## rock-salt ZnO (Fm-3m)
HSE06 hybrid DFT results
calculated band gap: 2.74 eV
measured: ZnO (hexagonal): band gap = 3.2 eV (300 K, direct)

## As5Au2CsLa8Sn2Te2 (R-3m, No. 166)
r2SCAN+rVV10 results
surface energy of the lowest termination of the easiest face: 0.46 J/m²
work function of the lowest termination of the easiest face: 0.99 eV

## X2 phase yttrium monosilicate
a search for surface states (r2SCAN) results
remark: may differ on a face or cut of like energy
calculated part of the gap that surface states fill: 0.72 eV
calculated reach of filled surface states into the gap: 0.19 eV
calculated reach of empty surface states into the gap: 0.53 eV

## Ba3KS3Si (Pban, No. 50)
r2SCAN meta-GGA results
volume: 32.6 Å³/atom

## Al2GaInN4 (I-42m, No. 121)
r2SCAN meta-GGA results
volume: 11.8 Å³/atom

## S2SeZn3 (Imm2, No. 44)
r2SCAN meta-GGA results
density: 4.56 g/cm³
energy above competing phases: 6 meV/atom
cohesive energy: 3.07 eV/atom

## CMn2(210) (Pnnm, No. 58)
r2SCAN meta-GGA results
surface energy: 2.08 J/m2

## AlGa7O12 (P-1, No. 2)
r2SCAN meta-GGA results
volume: 10.3 Å³/atom

## tribasic magnesium phosphate (Mg3(PO4)2) (P21/c, No. 14), (120) slab
r2SCAN meta-GGA results
ionization potential: 6.76 eV

## RbScO2 (I-42d), (111) surface
r2SCAN meta-GGA results
surface energy: 1.02 J/m2

## K4CuCl5 (C2/m)
r2SCANh results
density: 2.13 g/cm³
energy above competing phases: 29 meV/atom

## ErGaO3 (P63cm), interstitial H
the study of a defect (r2SCAN, against HSE06's band edges) results
defect's formation energy in mid-gap, under the growth that favours it: 0.44 eV

## germanium(IV) selenide (GeSe2) (P21/c, No. 14)
r2SCAN+rVV10 results
density: 4.63 g/cm³
cohesive energy: 3.45 eV/atom
measured: GeSe2 (amorphous): density = 4.22 g/cm³; GeSe2 (phase not stated): cohesive energy = 3.14 eV per atom (heats of formation)

## CoPt8 (Immm)
r2SCAN meta-GGA results
mean surface energy of the equilibrium shape: 1.69 J/m²
share of the equilibrium shape on its main form of face: 42 %
flatness of the equilibrium shape: 1.04
elongation of the equilibrium shape: 1.16
sphericity of the equilibrium shape: 0.91
formation energy of a 5 nm particle: 0.139 eV per atom

## Ir2ReTa (Pmm2, No. 25)
r2SCAN meta-GGA results
density: 20.79 g/cm³
energy above competing phases: 130 meV/atom
cohesive energy: 7.91 eV/atom
states at Fermi level: 0.56 per eV per atom

## terbium sesquibromide (Tb2Br3) (C2/m, No. 12)
r2SCAN+rVV10 results
remark: 4f moments left out
magnetic moment: 0.00 μB/atom